According to DFT-r2SCAN, Bi4 Cu1 Dy2 Mg2 Ni1(101̄16) in R3m, no. 160 (remark: on the first side of (1 0 −1 16), next to Ni) has a dissociation barrier of adsorbed H₂ (r2SCAN) of 0.03 eV and an ETS for H₂ dissociation in r2SCAN of -0.63 eV.

At the DFT-r2SCAN level, Ge2 S3 Sc5(010) in Cmmm, no. 65 (remark: on the second side of (010), next to Sc) shows a dissociation barrier of adsorbed H₂ (r2SCAN) of 1.03 eV, an activation barrier Ea for dissociative adsorption of H₂(g) calculated with the r2SCAN functional of 0.87 eV, an adsorption energy ΔE_ads of H₂ dissociated into neighboring fragments, calculated with r2SCAN of 0.53 eV and an ETS for H₂ dissociation in r2SCAN of 0.87 eV.

According to DFT-r2SCAN, Cu6 Ge1 Ni1(112) in P4/mmm, no. 123 (remark: on (112), next to Ni) has a dissociation barrier of adsorbed H₂ (r2SCAN) of 0.08 eV and an ETS for H₂ dissociation in r2SCAN of -0.53 eV.

At the DFT-r2SCAN level, Pd4 Rh4 Te1 Zn6(001) in P4mm, no. 99 (remark: on the Pd side of (001), next to Pd) shows a dissociation barrier of adsorbed H₂ (r2SCAN) of 0.25 eV, an ETS for H₂ dissociation in r2SCAN of -0.30 eV and an adsorption energy ΔE_ads of H₂ dissociated into neighboring fragments, calculated with r2SCAN of -0.69 eV.

According to DFT-r2SCAN, Ba20 O1 Te19(001) in P1̄, no. 2 (remark: on (001), nearest to O) has a dissociation barrier of adsorbed H₂ (r2SCAN) of 0.03 eV and an ETS for H₂ dissociation in r2SCAN of -0.10 eV.

At the DFT-r2SCAN level, Bi1 Ge2 Pd6(112̄2) in P6̄2m, no. 189 (remark: on the PdGe side of (11−22), next to Pd) shows a dissociation barrier of adsorbed H₂ (r2SCAN) of 0.12 eV, an adsorption energy ΔE_ads of H₂ dissociated into neighboring fragments, calculated with r2SCAN of -0.53 eV and an ETS for H₂ dissociation in r2SCAN of -0.22 eV.

According to DFT-r2SCAN, the (01-11) surface of SrMg2N2 in P-3m1 (remark: on (01−11), nearest to N and Sr) has a dissociation barrier of adsorbed H₂ (r2SCAN) of 0.05 eV.

At the DFT-r2SCAN level, the (001) surface of Rh2SnTe in P21/m (remark: on (001), next to Rh) shows a dissociation barrier of adsorbed H₂ (r2SCAN) of 0.14 eV, an ETS for H₂ dissociation in r2SCAN of -0.21 eV and an adsorption energy ΔE_ads of H₂ dissociated into neighboring fragments, calculated with r2SCAN of -0.23 eV.

According to DFT-r2SCAN, Co1 Fe1 Si2(211) in Fm3̄m, no. 225 (remark: on (211), next to Co) has a dissociation barrier of adsorbed H₂ (r2SCAN) of 0.13 eV and an ETS for H₂ dissociation in r2SCAN of -0.30 eV.

According to DFT-r2SCAN, Rh4 Te4 Zr3(100) in I4̄2m, no. 121 (remark: on (100), next to Rh) has a dissociation barrier of adsorbed H₂ (r2SCAN) of 0.00 eV, an ETS for H₂ dissociation in r2SCAN of -0.80 eV and an adsorption energy ΔE_ads of H₂ dissociated into neighboring fragments, calculated with r2SCAN of -0.98 eV.

At the DFT-r2SCAN level, Ge16 Hf6 Sc1 Ta1(11̄0) in P1, no. 1 (remark: on the HfTaGe6 side of (1−10), next to Ta) shows a dissociation barrier of adsorbed H₂ (r2SCAN) of 0.32 eV and an ETS for H₂ dissociation in r2SCAN of -0.21 eV.

According to DFT-r2SCAN, the (116) surface of ScHf2NbGe8 in Imm2 (remark: on the HfNbGe6 side of (116), next to Nb) has a dissociation barrier of adsorbed H₂ (r2SCAN) of 0.42 eV and an ETS for H₂ dissociation in r2SCAN of -0.01 eV.

According to DFT-r2SCAN, Ga8 Pd3 Tb3(001) in Immm, no. 71 (remark: on (001), nearest to Ga and Tb) has a dissociation barrier of adsorbed H₂ (r2SCAN) of 0.18 eV and an ETS for H₂ dissociation in r2SCAN of -0.01 eV.

According to DFT-r2SCAN, Al1 Ga1 Mo1(001) in I4₁/amd, no. 141 (remark: on (001), next to Mo) has a dissociation barrier of adsorbed H₂ (r2SCAN) of 0.08 eV, an adsorption energy ΔE_ads of H₂ dissociated into neighboring fragments, calculated with r2SCAN of -0.65 eV and an ETS for H₂ dissociation in r2SCAN of -0.59 eV.

At the DFT-r2SCAN level, the (001) surface of Y5SiSe4 in I4/m (remark: on (001), nearest to Si and Y) shows a dissociation barrier of adsorbed H₂ (r2SCAN) of 0.63 eV, an activation barrier Ea for dissociative adsorption of H₂(g) calculated with the r2SCAN functional of 0.42 eV, an adsorption energy ΔE_ads of H₂ dissociated into neighboring fragments, calculated with r2SCAN of 0.19 eV and an ETS for H₂ dissociation in r2SCAN of 0.42 eV.

At the DFT-r2SCAN level, holmium digallide(103) in Imma, no. 74 (remark: on (103), next to Ga and Ho) shows a dissociation barrier of adsorbed H₂ (r2SCAN) of 0.24 eV, an ETS for H₂ dissociation in r2SCAN of 0.00 eV and an adsorption energy ΔE_ads of H₂ dissociated into neighboring fragments, calculated with r2SCAN of -0.65 eV.

According to DFT-r2SCAN, Ge7 Hf1 Se7 Y13(120) in P1̄, no. 2 (remark: on (120), next to Ge and Hf) has a dissociation barrier of adsorbed H₂ (r2SCAN) of 0.47 eV, an activation barrier Ea for dissociative adsorption of H₂(g) calculated with the r2SCAN functional of 0.26 eV, an adsorption energy ΔE_ads of H₂ dissociated into neighboring fragments, calculated with r2SCAN of 0.26 eV and an ETS for H₂ dissociation in r2SCAN of 0.26 eV.

According to DFT-r2SCAN, Cu1 Ni2 Sn1(110) in Fm3̄m, no. 225 (remark: on (110), next to Ni) has a dissociation barrier of adsorbed H₂ (r2SCAN) of 0.00 eV and an ETS for H₂ dissociation in r2SCAN of -0.24 eV.

At the DFT-r2SCAN level, As1 Rh2 Sn1(010) in P2₁/c, no. 14 (remark: on (010), next to Rh) shows a dissociation barrier of adsorbed H₂ (r2SCAN) of 0.11 eV, an ETS for H₂ dissociation in r2SCAN of -0.06 eV and an adsorption energy ΔE_ads of H₂ dissociated into neighboring fragments, calculated with r2SCAN of -0.20 eV.